{"formula": "K6Na4Ba2O7", "sg": "P-3m1, #164", "case": "metal: Na", "xc": "r2SCAN", "reduction potential vs. Na [V]": 0.28, "gravimetric sodium storage capacity in the initial reduction step [mAh/g]": 225, "upper limit of the electrochemical stability window vs. Na [V]": 1.42, "Q_ox (first step, Na extraction) [mAh/g]": 150}
{"formula": "sodium tetrathioantimonate", "sg": "Cmc21, #36", "case": "metal: Na", "xc": "r2SCAN", "reduction potential vs. Na [V]": 1.86, "gravimetric sodium storage capacity in the initial reduction step [mAh/g]": 84, "upper limit of the electrochemical stability window vs. Na [V]": 2.14, "Q_ox (first step, Na extraction) [mAh/g]": 168}
{"formula": "K2Na4Hg2O5", "sg": "I4/mmm, #139", "case": "metal: Na", "xc": "r2SCAN", "reduction potential vs. Na [V]": 1.06, "gravimetric sodium storage capacity in the initial reduction step [mAh/g]": 95, "upper limit of the electrochemical stability window vs. Na [V]": 1.68, "Q_ox (first step, Na extraction) [mAh/g]": 41}